First-principles data

Q: What does r2SCAN give for the La-Ir-Rh-Pt compound LaIrRhPt₃ [No. 74]?
A: The bulk modulus B0 is 203 GPa.

Task: estimate the SevenNet-0+D3(BJ) (machine-learned potential) result for BaSrCuAsO [No. 8].
Answer: bulk modulus B0 46 GPa